First-principles data

[r2SCAN meta-GGA] NbV2W2 (R-3m, #166): electric field gradient (EFG) V_zz at niobium nuclei = 0.46 ×10²¹ V/m², quadrupole asymmetry parameter for niobium = 0.00, magnitude of C_Q(Nb) = 3.57 MHz, max. NQR freq. (Nb) = 0.596 MHz, electric field gradient (EFG) V_zz at vanadium nuclei = 0.83 ×10²¹ V/m², quadrupole asymmetry parameter for vanadium = 0.00
[r2SCAN+rVV10] Au2Br8Cd (C2/c, #15): electric field gradient (EFG) V_zz at cadmium nuclei = 0.94 ×10²¹ V/m², quadrupole asymmetry parameter for cadmium = 0.31
[r2SCAN meta-GGA] Ga3Zn3Zr2 (Pmmm, #47): electric field gradient (EFG) V_zz at zirconium nuclei = 0.51 ×10²¹ V/m², quadrupole asymmetry parameter for zirconium = 0.93, magnitude of C_Q(Zr) = 2.17 MHz, max. NQR freq. (Zr) = 0.581 MHz
[r2SCAN+rVV10] RhSeCl (P3m1): electric field gradient (EFG) V_zz at rhodium nuclei = -1.44 ×10²¹ V/m², quadrupole asymmetry parameter for rhodium = 0.00, electric field gradient (EFG) V_zz at selenium nuclei = -18.2 ×10²¹ V/m², quadrupole asymmetry parameter for selenium = 0.00, electric field gradient (EFG) V_zz at chlorine nuclei = 3.46 ×10²¹ V/m², quadrupole asymmetry parameter for chlorine = 0.00
[r2SCAN meta-GGA] AuIn8Sn2 (C2/m): electric field gradient (EFG) V_zz at tin nuclei = -5.60 ×10²¹ V/m², quadrupole asymmetry parameter for tin = 0.66
[r2SCAN meta-GGA] NaGd(SeO4)2 (P-1): electric field gradient (EFG) V_zz at sodium nuclei = 1.20 ×10²¹ V/m², quadrupole asymmetry parameter for sodium = 0.29, magnitude of C_Q(Na) = 3.02 MHz, max. NQR freq. (Na) = 1.53 MHz, electric field gradient (EFG) V_zz at gadolinium nuclei = 15.2 ×10²¹ V/m², quadrupole asymmetry parameter for gadolinium = 0.65
[r2SCAN+rVV10] Cl11KTc2 (P-1, #2): electric field gradient (EFG) V_zz at potassium nuclei = -0.68 ×10²¹ V/m², quadrupole asymmetry parameter for potassium = 0.59, magnitude of C_Q(K) = 0.996 MHz, max. NQR freq. (K) = 0.526 MHz
[r2SCAN+U] La2O6ScTi (P2_1/c, #14): electric field gradient (EFG) V_zz at lanthanum nuclei = -11.7 ×10²¹ V/m², quadrupole asymmetry parameter for lanthanum = 0.29, magnitude of C_Q(La) = 58.0 MHz, max. NQR freq. (La) = 12.3 MHz, electric field gradient (EFG) V_zz at scandium nuclei = 0.85 ×10²¹ V/m², quadrupole asymmetry parameter for scandium = 0.85